crystal	symmetry	theory	result
NaFeBr3	Ama2, orthorhombic	r2SCAN+U+rVV10	electron effective mass parallel to the layers 22 m0; density-of-states mass of conduction electrons 12 m0; effective density of states for electrons at T = 300 K 1.1e+21 cm⁻³; ΔE to next CB (same spin) 0.01 eV; mh 20 m0; mh* (∥ layers) 16 m0
NaH6TeO6F	R3, rhombohedral	r2SCAN+rVV10	electron effective mass parallel to the layers 0.71 m0; density-of-states mass of conduction electrons 0.69 m0; effective density of states for electrons at T = 300 K 1.4e+19 cm⁻³; energy separation to the next conduction band 4.05 eV; mh 12 m0; valence-band density-of-states effective mass 26 m0